crystal  symmetry  system  measured  method  theoretical bandgap [eV]
ScGaZnO₄  R3m  fixed InGaZnO₄ cell  -  HSE  4.04
1T-TiS2  P-3m1  -2% uniaxial strain along [11-20]  unstrained TiS2 (C6, P-3m1): optical gap = 0.7 eV (298 K, Ti1+xS2, x near 0)  DFT-LDA  0.00
HfO₂ (hafnium dioxide)  P4₂/nmc  biaxially strained by +2.4% in the (100) plane  unstrained HfO2 (phase not stated): band gap = 5.9 eV  HISS  7.07
PS₂  P2₁  -  -  HSE06+D3(BJ)  2.22
HfSnPtSe₆  P312  -  -  rVV10  0.17
CClN  Pmmn  under 1.5 GPa  -  HSE06+D3  7.02
NbMoN₂  Pnnm  -  -  r²SCAN  0.00
Zr2As  I4/mmm  -  -  MS-B86bl  0.00
C₃BrN  P2₁/m  under 2 GPa  -  HSE06+D3  4.47
CrB-type yttrium monosilicide  -  biaxially strained by +1.5% in the (100) plane  unstrained YSi (Cmcm): band gap = 0 eV (metallic, no gap)  GGA-PBEsol  0.00
Ta₂ZrMoP₄  Pmm2  -  -  r²SCAN  0.00
TiSiO₄ (titanium orthosilicate)  Cmmm  under +3% shear between [010] and [001]  -  DD-RSH-CAM  3.69